Crystal	Space group	System	Functional	Remark	Result	measured
Rb3SbO4	Imm2	-	HSE06+BSE	-	lowest direct exciton binding energy 1.631 eV; E_opt (first bright exciton) 3.019 eV	-
PH4Br	P4/nmm	-	HSE06+BSE	-	lowest direct exciton binding energy 0.482 eV; E_opt (first bright exciton) 4.982 eV; real part of the complex refractive index at 589 nm with excitonic effects 2.139	-
SnWO5	C2	-	G0W0+BSE	-	lowest direct exciton binding energy 0.724 eV; E_opt (first bright exciton) 3.933 eV; real part of the complex refractive index at 589 nm with excitonic effects 2.222	-
SO3	P2_1/c	sheared by +2.25% between the [001] and [010] axes	HSE06+BSE	-	lowest direct exciton binding energy 2.232 eV; E_opt (first bright exciton) 5.806 eV; strong-absorption onset (α = 10 μm⁻¹) 5.662 eV; R at 589 nm 6.724 %; refractive index at 589 nm 1.700	-
LuInCl6	C2	-	HSE06+BSE	doubtful	lowest direct exciton binding energy 1.213 eV; E_opt (first bright exciton) 4.178 eV; real part of the complex refractive index at 589 nm with excitonic effects 1.900	-
face-centered cubic Ar	-	-	HSE06+BSE	-	lowest direct exciton binding energy 2.460 eV; E_opt (first bright exciton) 7.740 eV; real part of the complex refractive index at 589 nm with excitonic effects 1.397	exciton binding energy 2.36 eV (solid, depends on the exciton model applied), refractive index 1.291 (solid, at 589 nm, 20 K)
C2H6N10S2	P-1	-	HSE06+BSE	-	lowest direct exciton binding energy 1.342 eV; E_opt (first bright exciton) 2.178 eV	-
KBe2F5	C2	uniaxial [001] strain of -1%	HSE06+BSE	-	lowest direct exciton binding energy 2.076 eV; E_opt (first bright exciton) 7.431 eV; real part of the complex refractive index at 589 nm with excitonic effects 1.380	-